When SrRuO$_{3}$ (SRO) (Cmcm, #63) is calculated with DFT-r2SCAN, the formation enthalpy is -1.96 eV per atom.